Calculated properties

According to r2SCAN, the (110) surface of chalcopyrite AgInSe2 [I-42d] (6.4 Å film) has an ionization potential of 5.90 eV.

At the r2SCAN+D3(BJ) level, Ga1 Mg1 O4 V1 [Imma] (remark: doubtful: the run may have ended in a false, metastable or unconverged electronic or spin state) shows a DOS near EF (about ±0.4 eV) of 0.266 states/eV per atom.

According to TM, a V_B[0] center (site 3 of 6) in As1 B3 N2 [P3m1] (relative to the pure elements, supercell of 48 atoms) (remark: doubtful: it includes the strain energy of another functional's geometry) has a defect formation energy of -3.11 eV.

At the HSE06 level, S substituting for Cl in Sr2CN2ClBr [Cm] (1 in 6) shows a cell length a of 9.766 Å, a lattice parameter b of 4.307 Å, a c of 7.551 Å, a doped-site bond distance d_avg, averaged over the 14 nearest neighbours of 3.460 Å and a ΔV/V (per-atom volumes) of 0.705 %.

At the HSE06 level, the (10-10) surface of YSc2Pd4In [R-3m] (4.0 Å film) shows a calculated Eg of 0.00 eV.

At the HSE06 level, Sb substituting for W in WCrO4 [Cmmm] (1 in 4) (remark: not the ground state) shows a maximum site-projected spin moment of 2.610 μB.

At the HSEsol level, Al2 Ce1 Ge2 [P-3m1] (remark: doubtful: the cells may be in different spin or electronic states, so their differences needn't come from the stated change) shows a DOS near EF (about ±0.4 eV) of 0.601 states/eV per atom, a spin polarization near EF of 58.41 % and a maximum site-projected spin moment of 1.028 μB.

At the r2SCAN level, an In_Zn center (site 2 of 3) in ordered Mg0.5Zn0.5Se [P1] (sublattice concentration 1/6) shows a cell length a of 4.175 Å, a lattice parameter b of 6.709 Å, a c of 11.04 Å, a doped-site bond distance d_avg, averaged over the 4 nearest neighbours of 2.744 Å and a ΔV/V (per-atom volumes) of 3.421 %.